First-principles data

clean Si(001)-2x1 with its in-plane lattice constant changed by −3.0%, reaction Sb (second layer) + Si (top layer) → Sb (top layer) + Si (second layer) (direct exchange between the top two layers; the two bonded atoms swap places directly, with no adatom or vacancy to help), 2.22 nm² cell
functional: RPBE//r²SCAN+rVV10
remark: not checked against measurements
energy of reaction: -1.26 eV

bond cleavage in CH₃CH₂CH* yielding CH₃CH₂C* and H* on the Mo/N-terminated (001) facet of β-phase Mo₂N
functional: rev-vdW-DF2
remark: not checked against measurements
reaction energy relative to isolated adsorbed species, without coadsorbate interactions: -0.61 eV

clean Ge(001)-(2×1) apart from the reaction site, reaction GeH3* → GeH2* + H* (decomposition of an adsorbed fragment; the group's H moves to a surface Ge atom that is bonded to its site, and its Ge atom bonds to a surface Ge atom that is bonded to its site) at neighbouring atoms of two dimers in one row (Ge-GeH3 and Ge-H), 2.56 nm² cell
functional: r²SCAN+rVV10
remark: not checked against measurements
reaction energy for forming the product at the most favorable site found: -0.38 eV

C2* decomposition to 2 C* over ruthenium (101̄5)
functional: r²SCAN+rVV10//rev-vdW-DF2
remark: not checked against measurements
reaction energy relative to isolated adsorbed species, without coadsorbate interactions: 0.09 eV